Simulation summary

one Al atom adsorbed on 6% biaxially tensile-strained free-standing pristine monolayer 1H-WSe2 (relaxed adsorption geometry) was studied in r2SCAN+rVV10 (remark: the spin state depends on the k-mesh), where its Hirshfeld moment of Al equals 0.01 μB and its net spin moment equals 1 μB.